DFT results

Within SevenNet-l3i5 (machine-learned potential), tetragonal Ag2PdGeO4 (space group I-4m2) is found to have a lowest optical phonon at the zone centre (negative if imaginary) of -315.1 cm⁻¹.

Within PBE+rVV10L, CdZnTe2 (space group R3m) (+2% biaxial strain in the (0001) plane) is found to have a mean electron mass of 0.06 m_e.

cubic ScTiCo4 (space group F-43m) was studied in SevenNet-0 (machine-learned potential), where its energy of formation equals -0.36 eV/atom.

A nanosheet of vanadium(III) bromide was studied in LAK, where its electron affinity equals 5.68 eV.

tetragonal Ru2PtCuAl2 (space group P-4m2) was studied in SCAN, where its density of states within about 0.2 eV of the Fermi level equals 0.856 states/eV per atom, its spin polarisation near the Fermi level equals -26.19 % and its largest spin moment on one atom equals 0.967 μB.

Li5HfP3 (space group C2/c) was studied in PBEsol, where its calculated smallest direct gap equals 1.049 eV.

A nanosheet of lead tetrafluoride was studied in r2SCAN+SOC, where its mean electron mass equals 0.99 m_e.

Within HSE06@PBE, hexagonal Ge3Sn3N8 (space group P-6) (under 10 GPa) is found to have a calculated band gap of 2.11 eV.

Within PET-OMat-S (machine-learned potential), hexagonal CoCuAl6 (space group P-6m2) (remark: without LO-TO splitting) is found to have a top optical phonon of 370 cm-1.

Within PBEsol, HfW (space group Pm-3m) (+2.4% biaxial strain in the (110) plane, other dimensions held) is found to have a density of states within about 0.2 eV of the Fermi level of 1.624 states/eV per atom, a mean Fermi velocity of 4.859 10⁵ m/s, an energy relative to the unstrained cell of 25.90 meV/atom and a mean in-plane stress, positive in tension of 9.171 GPa.

Experiment gives unstrained ZnO (wurtzite, P63mc) a band gap of 3.37 eV (bulk). wurtzite ZnO (space group P63mc) (-1.5% uniaxial strain along [0001]) was studied in PBEsol, where its calculated band gap equals 0.72 eV.

Within PBEsol, a nanosheet of VSSe is found to have a density of states within about 0.2 eV of the Fermi level of 0.673 states/eV per atom, a spin polarisation near the Fermi level of -9.87 % and a largest spin moment on one atom of 0.294 μB.